First-principles data

According to hybrid DFT (HSE06), Cs6GaBAs4 in #5 (remark: doubtful: it includes the strain energy of another functional's geometry) has an energy of mixing from Cs3BAs2 and Cs3GaAs2 in the C2/c structure of 8.279 meV/atom.